Computed values

Calculations on the (100) surface of PuOs2Si2 (I4/mmm) (4.1 Å film) with DFT (r2SCAN) (remark: doubtful: the result may have an error that comes from the set-up or the analysis) yield a largest on-site spin moment of 4.738 μB.

Calculations on substitutional N on the O site in LiH₂OCl (Pmma, #51) (1/8 substitution) with DFT (r2SCAN) (remark: doubtful) yield a largest on-site spin moment of 0.307 μB.

With hybrid DFT (HSE06), we obtain for FeYF₆ (Fm3̄m, #225) a largest on-site spin moment of 4.298 μB.

Calculations on the (0 1 0) GdSeO₃Cl surface (Pnma, #62) (7.0 Å slab) with DFT-PBEsol yield a largest on-site spin moment of 6.841 μB.

With DFT-PBEsol, we obtain for Mn₃Nb₆O₁₁ (P3̄m1, #164) (remark: not the ground state; doubtful: the moment doesn't fit the electron count, so bands are partly filled on this k-mesh) a largest on-site spin moment of 4.196 μB.

Calculations on a neutral Mo-on-Ta antisite (next to 10 Co, 3 Ni and 3 Ta) in Ta2MoCo8Ni (P3m1) (36-atom cell) with hybrid DFT (HSE06) yield a largest on-site spin moment of 2.065 μB.

With HISS, we obtain for MnSrF₆ (R3̄m, #166) a largest on-site spin moment of 2.671 μB.

Calculations on a (112̄0)-oriented film of RbRuF₆ (rubidium hexafluororuthenate(V)) (about 8 Å thick, with chlorine in place of the outermost fluorine) with DFT (r2SCAN) yield a largest on-site spin moment of 1.745 μB.

With HISS, we obtain for Ni2AlO4 (I41/amd) (remark: doubtful: the run may have ended in a false, metastable or unconverged electronic or spin state) a largest on-site spin moment of 1.531 μB.

With MS0, we obtain for MoGe₁₁N₁₆ (P2/m, #10) a largest on-site spin moment of 1.606 μB.

With DFT (r2SCAN), we obtain for OsClBr₃ (Cc, #9) a largest on-site spin moment of 1.179 μB.

Calculations on the (110) surface of Ga2V2O7 (C2/m) (9.7 Å film) with DFT-PBEsol yield a largest on-site spin moment of 1.114 μB.

Calculations on the (112̄0) MnYCsBr₆ surface (P312, #149) (3.5 Å slab) with hybrid DFT (HSE06) yield a largest on-site spin moment of 4.527 μB.

Calculations on the (001) surface of LiCeSn2 (Cmcm) (6.8 Å film) with PBEsol+SOC (remark: doubtful: the run may have ended in a false, metastable or unconverged electronic or spin state) yield a largest on-site spin moment of 0.654 μB and a highest atom-resolved orbital moment m_L in absolute value of 0.808 μB.

With WC, we obtain for Al₂FeLa₃O₉ (P3̄m1, #164) a largest on-site spin moment of 3.895 μB.

Calculations on Mn₂SSe₂ (R3̄m, #166) with HSEsol yield a largest on-site spin moment of 4.231 μB.

Calculations on H₂NiC₂N₄ (Pnnm, #58) with optB88-vdW yield a largest on-site spin moment of 1.480 μB.

Calculations on substitutional Pd on the Bi site in TaBiBa₂O₆ (R3̄, #148) (1/4 substitution) with DD-r²SCANH yield a largest on-site spin moment of 1.585 μB.

Calculations on substitutional Cd on the Ga site (4-fold site) in Ga₂Ca₂O₅ (Ima2, #46) (12.5% Cd doping) with hybrid DFT (HSE06) yield a largest on-site spin moment of 0.194 μB.

Calculations on the (0 1 0) RhCs₄O₄ surface (C2/m, #12) (6.6 Å slab) with r²SCAN+D3(BJ)-ATM yield a largest on-site spin moment of 1.430 μB.

With PBEsol+SOC, we obtain for the (101̄0) face of RbNiBr₃ (rubidium nickel tribromide) (P6₃/mmc, #194) (6.3 Å slab) (remark: not the ground state) a largest on-site spin moment of 1.366 μB and a highest atom-resolved orbital moment m_L in absolute value of 0.114 μB.

Calculations on an isolated sheet of WFeO₄Cl (P4/nmm, #129) (1 ML) with PBEsol+U (remark: not the ground state) yield a largest on-site spin moment of 4.301 μB.

Calculations on the (112̄0) ReZnF₆ surface (R3̄, #148) (10.3 Å slab) with HISS yield a largest on-site spin moment of 1.826 μB.

With hybrid DFT (HSE06), we obtain for the (1 1 1) L12 Pd₃Mn surface (8.9 Å slab) a largest on-site spin moment of 4.517 μB.

With HISS, we obtain for the (112̄0) CrTl₂NaCl₆ surface (P3̄m1, #164) (13.8 Å slab) a largest on-site spin moment of 2.894 μB.

Calculations on VZr₂Hf₂S₁₀ (C2/m, #12) with TASK yield a largest on-site spin moment of 1.313 μB.

With v2-sregTM, we obtain for NiO (Fm-3m) (remark: not the ground state) a largest on-site spin moment of 1.671 μB. Experimentally, NiO (Fm-3m) has an ordered moment of 2 μB (for Ni, bulk).

With hybrid DFT (HSE06), we obtain for substitutional Ir on the Al site in 2H-aluminum nitride (1/24 substitution) (remark: doubtful: differences from other cells or methods may come from unequal k-meshes, smearings or other settings) a largest on-site spin moment of 0.960 μB.

With DFT (r2SCAN), we obtain for the (0 1 0) VTiO₄ surface (P2₁/m, #11) (3.7 Å slab) a largest on-site spin moment of 0.767 μB.

Calculations on GaMnCuSeS₂ (P1, #1) with DFT (r2SCAN) (remark: not the ground state) yield a largest on-site spin moment of 4.306 μB.

Calculations on substitutional Re on the Ni site in wolframite-type nickel molybdate (1/4 substitution) with r²SCAN+rVV10 (remark: not the ground state; doubtful: the result may have an error that comes from the set-up or the analysis) yield a largest on-site spin moment of 1.589 μB.

Calculations on substitutional Mo on the Ca site in Ga₄CaO₇ (C2/c, #15) (1/4 substitution) with DFT (r2SCAN) (remark: doubtful) yield a largest on-site spin moment of 2.565 μB.